First-principles data

## Cu7Cd4As in Pnnm, r2SCAN structure, axes c < a < b
HSE06 results
ballistic conductance per area (across the (111) plane): 0.408 ×10¹⁵ S/m²